Simulation summary

Q: What does rev-vdW-DF2 give for the band of the N-H stretch of hydrogen-bonded NH bonded to two Si (the higher in wavenumber of 2 such; one mode per cell) at the reacting site after the step N-H* + SiCl4 → N-SiCl3* + HCl on (0001) surface of β-Si₃N₄ bearing 6.0 NH₂ and 6.0 NH per square nanometer (computational cell 1.5 nm² in area) (remark: such values missed their lab check in r2SCAN+rVV10; the product may have lower forms)?
A: The harmonic frequency ω is 3148 1/cm.

Task: estimate the RPBE at r²SCAN's lattice result for Mg(Ga)–In(Ga) in GaN (gallium mononitride) (charge -1, Cs symmetry, local vibrational mode: the 3rd highest of 3, in a phonon gap) (remark: its lab check passed, but had no case like this).
Answer: harmonic frequency ω 357 1/cm

Task: estimate the r²SCAN+rVV10 result for the band of the antisymmetric deformation of CH3 bonded to Si (mixed with the umbrella of CH3 bonded to N; 6 modes per cell) at the reacting site after the step SiMe3(NMe2) → SiMe3* + NMe2* on clean β-Ga₂O₃(010) surface (computational cell 1.4 nm² in area) (remark: such values missed their lab check in r2SCAN+rVV10; the product may have lower forms).
Answer: mean harmonic wavenumber weighted by IR intensity 1454 1/cm and ν̃_harm with H replaced by ²H 1049 1/cm

Q: What does rev-vdW-DF2 give for the band of the skeletal bend at CH bonded to two C and Co (mixed with the antisymmetric Co-C stretch of CH bonded to two C and Co; the lower in wavenumber of 2 such; 2 modes per cell) at the reacting site after the step CoCp(CO)2 → Co(C5H5)(CO)* + CO* on bare Ir(111) (1.0 nm² cell) (remark: such values missed their lab check in r2SCAN+rVV10; the product may have lower forms)?
A: The mean harmonic wavenumber weighted by IR intensity is 562 1/cm.

Q: What does DFT-PBEsol give for the band of the Si-H stretch of SiH bonded to two Ge and Si (one mode per cell) at the reacting site before the step H* + H* → H2(g) (at neighbouring atoms of two dimers in one row (Si-H and Si-H)) on otherwise clean Si0.25Ge0.75(001)-2×1 (computational cell 2.5 nm² in area)?
A: The harmonic frequency ω is 2096 1/cm.

Q: What does DFT-PBEsol give for the band of the skeletal bend at CH bonded to two C and Si (mixed with the Si-C stretch of CH bonded to two C and Si; bend of CH bonded to two C; the lower in wavenumber of 2 such; one mode per cell) at the reacting site after the step Si-H* + CoCp2 → Si-C5H5* + CoH(C5H5) on H–Si(100)(2×1) with one Si–H bond per dimer atom (computational cell 1.2 nm² in area) (remark: the product may have lower forms)?
A: The harmonic frequency ω is 676 1/cm.

Q: What does r²SCAN+rVV10 give for the band of the O-H stretch of hydrogen-bonded OH bonded to Ga and In (one mode per cell) at the reacting site after the step O-H* + O-AlCl2* → (O)2AlCl* + HCl (earlier: AlCl3 monomer binds at O-H and loses Cl as HCl) on amorphous InGaZnO₄ slab bearing 6.9 OH per square nanometer of surface (computational cell 1.2 nm² in area) (remark: such values missed their lab check in r2SCAN+rVV10; one small patch, and a learned potential made the glass; other bonds also changed, which the equation doesn't show; the product may have lower forms)?
A: The harmonic frequency ω is 2956 1/cm and the ν̃_harm with H replaced by ²H is 2161 1/cm.

Task: estimate the r²SCAN+rVV10 result for the band of the O-H stretch of hydrogen-bonded OH bonded to Si (the higher in wavenumber of 2 such; one mode per cell) at the reacting site after the step Hf-O-H* + GaMe3 → Hf-O-GaMe2* + CH4 (earlier: HfCl4 binds at O-H and loses Cl as HCl, then H2O replaces the grafted group's Cl with OH, releasing HCl (three times)) on alpha-cristobalite SiO₂ (101) surface carrying 4.9 × 10¹⁴ single silanols/cm² (computational cell 1.6 nm² in area) (remark: such values missed their lab check in r2SCAN+rVV10; the product may have lower forms).
Answer: harmonic frequency ω 3440 1/cm and ν̃_harm with H replaced by ²H 2510 1/cm

Task: estimate the DFT-PBEsol result for the band of the up-and-down vibration of H bonded to three Rh (one mode per cell) at the reacting site before the step Br* + H* → HBr (earlier: HBr dissociates at a bond to H) on bare Rh(111) (1.0 nm² cell) (remark: such values missed their lab check in r2SCAN+rVV10).
Answer: harmonic frequency ω 1138 1/cm

Task: estimate the rev-vdW-DF2 result for the band of the antisymmetric Ru-C stretch of CH bonded to two C and Ru (mixed with the skeletal bend at CH bonded to two C and Ru; the higher in wavenumber of 2 such; one mode per cell) at the reacting site after the step RuCp2 → C10H9Ru* + H* (RuCp2 dissociates at a C-H bond of a ring) on Ru(0001), with a quarter layer of O in hcp hollows (2×2) (computational cell 1.0 nm² in area) (remark: such values missed their lab check in r2SCAN+rVV10; the product may have lower forms).
Answer: harmonic frequency ω 452 1/cm

Q: What does HSE06 at r²SCAN's lattice give for Si(In)–Mg(In) in InP (indium monophosphide) (charge 0, Cs symmetry, local vibrational mode: the highest of 12 found about its light atoms, mainly a stretch of P-Si) (remark: further local modes may be missing)?
A: The harmonic vibrational frequency (64-site supercell, single k-point) is 435 1/cm.

Task: estimate the DFT-r2SCAN result for C on O's site next to N on O's site in alpha-Al2O3 [R-3c] (charge +1, C1 symmetry, local vibrational mode: the only one, mainly a stretch of N-C) (remark: its lab check passed, but had no case like this; the ground state's spin is unsure).
Answer: harmonic frequency ω 1220 1/cm, harmonic vibrational wavenumber after ¹²C → ¹³C isotopic substitution of the defect's C 1193 1/cm and harmonic LVM frequency (defect nitrogen as ¹⁵N instead of ¹⁴N) 1203 1/cm